When a chlorine atom occupying a sulfur lattice site (Cl_{S}) in AgCu2TiS4 (I-42m) (1 in 16) is calculated with r²SCAN+rVV10+SOC, the electronic DOS in a window of about ±0.4 eV centered on the Fermi energy is 0.595 states/eV per atom. When a sodium atom occupying a silicon lattice site (Na_{Si}) in Mn5Si3-type Y5Si3 (8.33% Na) is calculated with DFT-r2SCAN, the electronic DOS in a window of about ±0.4 eV centered on the Fermi energy is 0.662 states/eV per atom. When a (110) slab of Mg2ScZn (P4mm) (17.8 Å film) is calculated with HSEsol (remark: doubtful: it includes the strain energy of another functional's geometry), the E_surf is 1.00 J/m². When a (110) slab of Y2NiF8 (C2/m) (16.5 Å film) is calculated with DFT (LDA), the largest local spin magnetic moment μ_spin is 1.683 μB. We ran r²SCAN+rVV10 on a chlorine atom occupying a tellurium lattice site (Cl_{Te}) (site 5 of 7) in Bi2Sb4S2Te7 (P3m1) (1 in 21) (remark: doubtful: the cells may differ in a second way, such as a distortion that only some of them made, so their differences needn't come from the stated change) and found that its substitution energy is -0.72 eV. When an yttrium atom occupying a lutetium lattice site (Y_{Lu}) in LuCuSi (P6_3/mmc) (1 in 8) is calculated with rev-vdW-DF2, the electronic DOS in a window of about ±0.4 eV centered on the Fermi energy is 0.392 states/eV per atom. When Cu substituting for Ni in Co2Pd3Ni (Cm) (1 in 6) is calculated with DFT-PBEsol, the substitution energy is 0.06 eV. When CaZn4Al2 (I4/mmm) is calculated with DFT-r2SCAN, the unit-cell parameter a is 6.783 Å and the unit cell dimension c is 5.183 Å. We ran DFT-PBEsol on a (100) slab of BaCrS2 (P4/nmm) (9.1 Å film) and found that its net magnetization is 1.00 Bohr magnetons per atom. We ran BEEF-vdW on a neutral barium-site vacancy (V_{Ba}) in Ba2Cu4SnGe3 (P-4m2) (30-atom cell, from the pure elements) (remark: doubtful: it includes the strain energy of another functional's geometry) and found that its formation enthalpy is 3.14 eV. We ran DFT-r2SCAN on a germanium atom occupying an aluminum lattice site (Ge_{Al}) in LaAg3Al (I4mm) (1 in 5) and found that its unit-cell parameter a is 4.594 Å, its unit cell dimension c is 10.42 Å, its average distance from the dopant site to its 5 nearest neighbors is 2.672 Å and its change in cell volume per atom is 0.083 %. We ran PET-OMat-S (machine-learned potential) on Hf2AgZn2 (P4/mbm) and found that its stiffness matrix element C44 is 75.73 GPa, its isotropic Poisson ratio (VRH) is 0.275, its isotropic aggregate V_P is 4.122 km/s, its speed of sound (shear waves, polycrystal) is 2.296 km/s and its elastic Debye temperature θ_D is 289.4 K. When a neutral nickel self-interstitial (Ni_{i}) in RuNiAl12 (Amm2) (28-atom cell, from the pure elements) is calculated with PET-OMat-S (machine-learned potential), the formation enthalpy is -0.61 eV. When a (110) slab of CrPd4Au4 (I4/mmm) (11.9 Å film) is calculated with BEEF-vdW (remark: not the ground state; doubtful: it includes the strain energy of another functional's geometry), the E_surf is 1.03 J/m². When In2Al2P3As (Cm) is calculated with DFT-HSE06, the calculated maximum gap around the Fermi energy is 1.798 eV and the calculated occupied-unoccupied gap is 1.798 eV. We ran r²SCAN+rVV10 on SrAu2AgAl2 (P-3m1) (remark: doubtful: it includes the strain energy of another functional's geometry) and found that its ΔE_f is -0.55 eV per atom. When the (0001) surface of TaCo3 (P63/mmc) (4.1 Å film) is calculated with DFT-HSE06, the net magnetization is 0.71 Bohr magnetons per atom. We ran mBEEF on the (100) surface of NbSe4 (P4/mcc) (11.8 Å film) and found that its electronic DOS in a window of about ±0.2 eV centered on the Fermi energy is 0.397 states/eV per atom. We ran DFT-r2SCAN on the (11-20) surface of Sc2SiS (R-3m) (5.5 Å film) and found that its average nearest-neighbor distance is 2.629 Å, its distance between the top and bottom atomic planes of the slab is 4.216 Å and its shortest interatomic distance is 2.579 Å. We ran HSE03 on a (10-10) slab of Y3MnAl3Si2 (P-62m) (11.8 Å film) (remark: not the ground state; doubtful: it includes the strain energy of another functional's geometry) and found that its E_surf is 1.36 J/m². We ran HISS on a (010) surface slab of Co5Pt6Cu (about 11 Å thick ({110} on the underlying tetragonal axes), with Fe for the outermost Co) and found that its calculated bandgap is 0.00 eV. We ran MACE-MPA-0 (machine-learned potential) on a nickel atom occupying a palladium lattice site (Ni_{Pd}) in YPt5Pd2 (Pbam) (1 in 8) and found that its substitution energy is 0.31 eV. When a two-dimensional crystal of LiAlP2S6 (C2/c) (1 layer) is calculated with HSE06+D3, the calculated bandgap is 3.99 eV. When Si substituting for P in In2Al2PAs3 (P-4m2) (1 in 4) is calculated with DFT-HSE06 (remark: doubtful), the total spin magnetic moment of the cell is 1 μB. When the (11-20) surface of MnCo3 (P-6m2) (3.7 Å film) is calculated with DFT-HSE06 (remark: doubtful: the cells may differ in a second way, such as a distortion that only some of them made, so their differences needn't come from the stated change), the net magnetization is 2.51 Bohr magnetons per atom. When an antimony atom occupying a niobium lattice site (Sb_{Nb}) in Nb3Ir (Pm-3n) (1 in 24) is calculated with DFT-HSE06, the substitution energy is 0.69 eV. When a two-dimensional crystal of HfSn3S5Se3 (Pm) (1 layer) is calculated with HSE06+D3, the calculated bandgap is 1.13 eV. We ran DFT-HSE06 on the neutral nitrogen interstitial (N_{i}) in La2Zn4InGa3 (P-4m2) (30-atom cell) and found that its electronic DOS in a window of about ±0.4 eV centered on the Fermi energy is 0.248 states/eV per atom. We ran DFT-r2SCAN on a neutral Si vacancy (site 1 of 2) in Ge2Si (P21) (24-atom cell) and found that its average outward displacement of the defect's nearest neighbors is -0.018 Å and its max. displacement of host atoms is 0.748 Å. We ran DFT-r2SCAN on a neutral indium-site vacancy (V_{In}) (3-fold site) in In2S (R-3m) (24-atom cell, In-rich) (remark: doubtful: it includes the strain energy of another functional's geometry) and found that its formation enthalpy is -0.10 eV. We ran PBEsol+DMFT on a niobium atom occupying a titanium lattice site (Nb_{Ti}) in Mg2TiO4 (Pbam) (1 in 4) and found that its largest local d moment surviving at long times in the paramagnet is 0.096 μB and its largest instantaneous d-shell magnetic moment is 1.328 μB. We ran r²SCAN+D3(BJ)-ATM on a neutral oxygen-site vacancy (V_{O}) (next to 1 W) in Ba3Sc2WO9 (P-3m1) (30-atom cell) and found that its total spin magnetic moment of the cell is 0.000 μB and its largest local spin magnetic moment μ_spin is 0.225 μB.